{"compound": "bare amorphous InGaZnO4", "system": "surface Zn atom (bonded to 3 O, and to Cl of the adsorbate; 1.5 Å below the adsorbate-free surface's top heavy atom) beside intact adsorbed Cl2, coverage 0.86 per nm²", "method": "r2SCAN ΔSCF on r2SCAN+rVV10 geometries", "remark": "its lab check passed, but had no case like this; one small patch, and a learned potential made the glass; partly dissociated, with a bond stretched by over 18%; at best metastable, as a reacted form is lower", "Zn 2p3/2 binding energy shift relative to the substrate peak [eV]": 0.36, "initial-state Zn 2p3/2 chemical shift referenced to the substrate signal [eV]": 0.19, "relaxation contribution to the Zn 2p3/2 chemical shift with respect to the substrate peak [eV]": 0.17}
{"compound": "hydroxyl-terminated wurtzite ZnO(0001) with bridging OH at a surface density of 5.6 nm⁻²", "system": "surface Zn atom (bonded to 5 O; 1.2 Å below the adsorbate-free surface's top heavy atom; one of 2 alike) beside reacted H2S (split into SH (on Zn) and H (on O)), coverage 0.92 per nm²", "method": "r2SCAN ΔSCF on r2SCAN+rVV10 geometries", "remark": "its lab check passed, but had no case like this; the slab has an unscreened polarization field; the slab's own field lowers the top's lines by roughly 0.2 eV against the substrate's; other products may be lower", "Zn 2p3/2 binding energy shift relative to the substrate peak [eV]": 0.22, "initial-state Zn 2p3/2 chemical shift referenced to the substrate signal [eV]": -0.14}